First-principles data

Task: estimate the RPBE//rev-vdW-DF2 result for the surface dissociation step CH2NH2* + * → CH2NH* + H* on Ni/Si-terminated NiSi(111).
Answer: forward activation barrier from the adsorbed reactant 0.79 eV

Q: What does binary-encounter-Bethe (BEB) theory on Hartree-Fock orbitals with an ωB97M-V threshold give for gaseous LaEtCl2 (name: dichloro(ethyl)lanthanum) (remark: not checked against measurements; Hartree-Fock's electronic state may differ from DFT's)?
A: The electron-impact ionization rate constant (Maxwellian EEDF, Te = 2 eV) is 5.6e-16 m³/s, the electron-impact ionization rate constant (Maxwellian EEDF, Te = 3 eV) is 4.2e-15 m³/s, the electron-impact ionization rate constant (Maxwellian EEDF, Te = 5 eV) is 2.6e-14 m³/s and the electron-impact ionization rate constant (Maxwellian EEDF, Te = 10 eV) is 1.3e-13 m³/s.

Q: What does r²SCAN with HSE06 band edges give for S on O's site in tetragonal PbTiO3 (P4mm) (on the 1b site with 1 Ti neighbours at a mean 1.76 Å) (remark: an unsure finite-size correction)?
A: The ZPL of the conduction-band-to-defect transition (initial charge state +6) is 2.30 eV, the lattice reorganization energy λ (e⁻ capture, initial q = +6) is 0.71 eV, the mean phonon energy ħω for electron capture at q = +6 is 57 meV, the classical ΔEb for nonradiative electron capture at charge +6 is 0.89 eV and the full width at half maximum of the emission band at 300 K for electron capture at charge +6 is 0.53 eV.

Task: estimate the transition-state theory on optB88-vdW//r²SCAN+rVV10 result for aniline adsorbed on tungsten (110) surface with an ordered (2×1) oxygen adlayer in three-fold hollows at half-monolayer coverage (1.13 nm² supercell) (remark: not checked against measurements).
Answer: Arrhenius parameter Ea of molecular desorption at 250 °C 1.18 eV, log10 of the rate constant for non-dissociative desorption in s⁻¹ at 150 °C 3.9, log10 of the rate constant for non-dissociative desorption in s⁻¹ at 250 °C 6.6, log10 of the rate constant for non-dissociative desorption in s⁻¹ at 350 °C 8.4 and log10 of the rate constant for non-dissociative desorption in s⁻¹ at 450 °C 9.7

Task: estimate the DFT (PBEsol) result for the step along [1-10] on the (110) surface of RuAl (Pm-3m) (unreconstructed, one layer high, from the vicinal (2 2 -1) surface with terraces 6.0 Å wide, second lowest-energy edge termination in PBEsol at midway chemical potentials, whose least coordinated atom is Ru with 7 neighbours, with 0.5 fewer Al atoms per period than the crystal and its terraces would have) (remark: the same calculation in r2SCAN+rVV10 missed its lab check).
Answer: step-edge formation energy per repeat (Δμ at the centre of the window between the elemental limits) 1673 meV, formation energy per unit length of step edge (chemical potentials centered between the pure-element bounds) 397.2 meV/Å, step formation energy per period in the Ru-rich limit (μ_Ru of pure Ru) 1365 meV and step formation energy per period in the Al-rich limit (μ_Al of pure Al) 1980 meV

Task: estimate the r2SCAN meta-GGA result for an O atom (bonded to 2 In and 2 Zn; 3.88 Å from the defect) at interstitial H (charge -1; as a hydroxyl; nearest metals Zn at 2.7 Å, In at 2.7 Å, Ga at 3.0 Å, Ga at 3.1 Å and In at 3.2 Å) in a-InGaZnO4 at a low density of 5.24 g/cm³ (remark: such values missed their lab check; a learned potential made the glass; metals trap two of the electrons, and in HSE06 such forms are almost never as stable as charge +1; includes a lasting rearrangement of the glass).
Answer: ¹⁷O C_Q -3.37 MHz and quadrupole asymmetry parameter η 0.55

Q: What does PBE0-D3(BJ)//ωB97X-D3(BJ) give for gaseous CF3CH=CHCF3 (name: (E)-1,1,1,4,4,4-hexafluoro-2-butene) (remark: this method's mean absolute error is over its lab check's limit)?
A: The adiabatic electron affinity EA_ad is 0.58 eV.

Q: What does ωB97M-V//ωB97X-D3(BJ) give for the gas-phase dissociation Si(nPr)F2⁺ → SiF2 + nPr⁺ (rearranged) (remark: not checked against measurements)?
A: The dissociation energy at 0 K is 1.54 eV.

Task: estimate the rev-vdW-DF2 result for Rh(acac)(cod) adsorbed on Rh(111) precovered with 10.2 Si per nm² (1.57 nm² cell, acac: acetylacetonate, cod: 1,5-cyclooctadiene) (remark: this method missed its lab check on clean surfaces; a bond is so stretched that an adsorbate may be little more than its pieces; an adsorbed state may be short-lived).
Answer: chemisorption or physisorption energy (negative if bound) -3.68 eV

Q: What does optB88-vdW//r²SCAN+rVV10 give for TiCl4 adsorbed on a full inhibitor layer of butanethiol (bound by BuSH + OH* → C4H9S* + H2O; 2.7 per nm²), less one molecule per cell, on a-TiO2 slab with 4.1 surface OH per nm² (1.46 nm² supercell) (remark: not checked against measurements; one patch of a glass that a learned potential made)?
A: The energy change on adsorption of the intact molecule (negative if bound) is -1.44 eV.

Q: What does PBEsol on r²SCAN geometries give for P on Au's site at the top of the slip by 1/6[11-2] on (111) in Au (Fm-3m) (remark: not checked against measurements; a lower structure may be missing)?
A: The E_seg at the site nearest the fault plane, negative for binding is -0.060 eV.

Q: What does HSE06 (relaxed in HSE06) give for interstitial H in amorphous Ga-Zn oxide (Ga:Zn = 1:5) (mean over sites) (remark: a learned potential made the glass; not checked against measurements; some of its traps are shallow in r2SCAN, and may ionise in a larger cell)?
A: The E_rel of OH next to two trapped electrons (charge -1, hydride taken as zero) is -0.06 eV.

Q: What does r²SCAN ΔSCF on r²SCAN+rVV10 geometries give for an F atom (bonded to 2 Hf of the surface) of reacted F2 (split into 2 × F (on Hf)) on fluorinated (-111) face of monoclinic-phase HfO2 carrying 18.3 fluorine atoms per square nanometer (coverage 0.76 × 10¹⁴ cm⁻²) (remark: not checked against measurements; the surface is metastable, as it has a lower form; other products may be lower)?
A: The ΔBE(F 1s) vs. F bonded to F in F2(g) is -4.06 eV, the initial-state contribution to the F 1s core-level shift relative to F bonded to F in gas-phase F2 is -1.11 eV and the final-state relaxation contribution to the F 1s chemical shift referenced to F bonded to F in the free F2 molecule is -2.95 eV.

Q: What does r²SCAN+rVV10 give for one H2O molecule in SiO2 with an amorphous structure (most stable site in a single supercell, center 2.82 Å from the nearest unperturbed host atom, shortest guest–host distance d(H–O) = 2.39 Å) (remark: not checked against measurements; a learned potential made the glass)?
A: The E_sol (vs. free gas, < 0 if bound) is -0.54 eV and the zero-point vibrational energy (ZPVE) correction to the solution energy is 0.06 eV.

Task: estimate the HSE06 (partly with r²SCAN force constants) + T-matrix and Boltzmann transport result for a Sn dopant on an Al site in wurtzite aluminium nitride (P6_3mc, no. 186) (defects of charge -1 at 1×10²⁰ cm⁻³, no scattering by free electrons or holes, mean over crystal directions) (remark: the same calculation in r2SCAN missed its lab check on dopants that give free carriers; the defect's scattering is probably a little low).
Answer: lattice thermal conductivity κL at 200 K 119 W/m·K, lattice thermal conductivity κL at 400 K 80.7 W/m·K and lattice thermal conductivity κL at 600 K 62.1 W/m·K

Q: What does r²SCAN+rVV10 give for Ti-alloyed polar Pca2₁ ZrO2 with Ti on 12.5% of cation sites (stress-free cell, one SQS of composition Zr28Ti4O64, uniform +P to -P reversal, polar ↔ spacer layers) (remark: not checked against measurements; the band's highest image may be no saddle; another path to the same state is lower)?
A: The switching barrier Eb is 58.1 meV per formula unit.